Compound & Space group & Case & Theory & Remark & Result & observed \\
\hline
Cd4As2IF & I-42m & - & r2SCAN+rVV10 & - & compression modulus 39 GPa & - \\
NiO & P6_3/mmc & - & r2SCAN+U+rVV10 & - & site magnetic moment (max.) 1.64 Bohr magnetons; saturation magnetisation μ_0M_s 0.00 T; energy gain of the FM state over the most stable alternative spin configuration -88.9 meV per magnetic atom & NiO (Fm-3m): ordered moment 1.9 μB (for Ni) \\
Mn3Al2Si3O12 & Ia-3d & - & r2SCAN+U & the magnetic order is undecided & site magnetic moment (max.) 4.36 Bohr magnetons; saturation magnetisation μ_0M_s 0.00 T; energy gain of the FM state over the most stable alternative spin configuration -3 meV per magnetic atom & - \\
Co4Pd4Zn & I4/mmm & - & r2SCAN & - & shear modulus 56 GPa; E-modulus 153 GPa & - \\
Tl2W2O7 & P21/c & - & r2SCAN & - & magnetization M 0.00 μ_B/atom & - \\
Nb2V5O10 & P-1 & - & r2SCAN & - & magnetization M 0.00 μ_B/atom & - \\
MnFeSc2O6 & Pmn2_1 & - & r2SCAN+U & - & shear modulus 81 GPa; E-modulus 213 GPa & - \\
V4MnNiIrSn & Pmm2 & - & r2SCAN & - & V/N 14.2 Å³ per atom & - \\
Li2NiMn(PO4)2 & P2_1/m & - & the RPA on the spins' coupling (on r2SCAN+U's orbitals) & - & E_AFM − EFM (RPA) -10 meV per magnetic atom; exchange coupling J through a single anion (RPA) -2.4 meV & - \\
(20-1) TcNi2B2 surface & C2/m & NSP calculation & r2SCAN & - & work function 5.18 eV & - \\
YSc2Fe4Ni2Si6 & I4/mmm & - & r2SCAN & - & shear modulus 71 GPa; E-modulus 181 GPa & - \\
Ca2Si & P4/nmm & - & HSE06 & - & calculated minimum direct band gap 0.99 eV & Ca2Si (Pnma): band gap 0.9 eV (298 K) \\